Simulation summary

At the r2SCAN on HSE06 geometries level, a pair made of a W-on-In substitution and an In vacancy defect (W_In–v_In) in bixbyite indium oxide (charge +1, spin 1/2, on the In site with 6 O at a mean 2.18 Å and the In site with 6 O at a mean 2.19 Å, about C1 symmetry) (remark: this charge is never the stable one) shows a spin population summed over all In atoms of -0.02 electrons, a spin population summed over all O atoms of 1.02 electrons and a spin population summed over all W atoms of 0.00 electrons.

At the HSE06 level, a pair made of an In-on-Zn substitution and a N-on-O substitution (In_Zn–N_O) in zincite (zinc oxide) (charge +1, spin 1/2, about C1 symmetry) shows a spin population summed over all In atoms of 0.00 electrons, a spin population summed over all N atoms of 0.70 electrons, a spin population summed over all O atoms of 0.19 electrons and a spin population summed over all Zn atoms of 0.11 electrons.

At the r2SCAN on HSE06 geometries level, a pair made of a Mg-on-In substitution and a P vacancy defect (Mg_In–v_P) in zinc-blende indium phosphide (charge +1, spin 1/2, about C3v symmetry) (remark: this charge is never the stable one) shows a spin population summed over all In atoms of 0.65 electrons, a spin population summed over all Mg atoms of 0.04 electrons and a spin population summed over all P atoms of 0.31 electrons.